Simulation summary

formula	space group	case	method	remark	volume [Å³ per atom]
rhombohedral ordered Mg₀.₅Hg₀.₅S	R3̄m	P = 4 GPa	HSE06	-	22.4
tetragonal RbAgCaH₄	I4mm	-	PBEsol	-	17.8
Pt7Mg	Fm-3m	-	HISS	-	15.0
monoclinic SrH₂PbO₂BrCl	Cm	+3% axial strain in the [100] direction	r2SCAN	-	19.0
triclinic Na₂CdZn₃AlGaS₈	P1	-	r2SCAN	-	22.0
rhombohedral Mg₂HgZn₂Te₅	R3m	-	PET-OMat-S (machine-learned potential)	-	32.9
Al2TeSe4	I4/m	-3% uniaxial strain along [110]	SOGGA	-	23.8
Ga2S2Te	Cc	-	PET-OMat-S (machine-learned potential)	-	27.1
cubic LiNbF₆ (lithium hexafluoroniobate)	Fm3̄m	-	SCAN+rVV10	-	14.4
tetragonal B₂NP	I4̄2d	P = 6 GPa	GFN1-xTB (tight binding)	-	8.5
cubic Lu₃Zr	Pm3̄m	-	MACE-MPA-0 (machine-learned potential)	-	27.3
rhombohedral HgZn₄SSe₄	R3m	under biaxial strain of +0.5% in the (101̄0) plane	HSE06	-	23.8
rhombohedral ordered SnSe₀.₅Te₀.₅	R3̄m	-	LDA	-	28.0
RbK2NaBr4	P2/m	-	HSE12s	-	35.7
orthorhombic Sr₂Mg₂PdPtSi₄	C222	-	OFR2	-	19.2
Co4Ni2AlIn5	I4/mmm	-	HISS	doubtful: the cells may be in different spin or electronic states, so their differences needn't come from the stated change	14.0